{"formula": "monoclinic Co4Al13", "sg": "C2/m", "case": "gap: HSE06", "xc": "an index that was given by hand", "remark": "with an index that was given by hand", "reticle-induced offset in best focus between two pitches [nm]": 6.7, "layer thickness d (OD = 3, λ = 193 nm) [nm]": 40, "contrast of the reticle's dense line/space pattern [%]": 93.5, "optical constant n of the film at a wavelength of 193 nm": 2.00, "k_film(193 nm)": 2.64}
{"formula": "HgIn4P5", "sg": "I-4", "case": "gap: HSE06", "xc": "an index that was given by hand", "remark": "with an index that was given by hand", "reticle-induced offset in best focus between two pitches [nm]": 6.4, "layer thickness d (OD = 3, λ = 193 nm) [nm]": 50, "contrast of the reticle's dense line/space pattern [%]": 95.0, "optical constant n of the film at a wavelength of 193 nm": 1.85, "k_film(193 nm)": 2.13}